Computed values

Calculations on the (112̄0) surface of RbBrF₆ (rubidium hexafluorobromate) (R3̄m) (7.8 Å thin film) with DFT (PBEsol) yield an electron affinity of 4.64 eV.
With vdW-DF3-opt1, we obtain for the (112̄0) surface of KCdBiCl₆ (P312) (13.8 Å thin film) an electron affinity of 3.87 eV.
Calculations on the (010) surface of Pb3SnSe4 (C2/m) (4.3 Å film) with HISS+SOC yield an electron affinity of 3.53 eV.
With r2SCAN+D3(BJ)-ATM, we obtain for a nanosheet of SnZnS₂ (remark: doubtful) an electron affinity of 4.03 eV.
With DFT-LDA, we obtain for the (100) surface of Cs₂SnBrI₃ (Immm) (14.4 Å thin film) an electron affinity of 3.52 eV.
With BEEF-vdW, we obtain for the (010) surface of K2CuNbSe4 (Fddd) (10.0 Å film) an electron affinity of 3.96 eV.
With r2SCAN meta-GGA, we obtain for the (010) surface of In₂AlBSb₄ (Cm) (8.6 Å thin film) an electron affinity of 4.11 eV.
Calculations on In substituting for Sn in a sheet of SnAt2 (1 in 12) with SOGGA yield an electron affinity of 4.69 eV.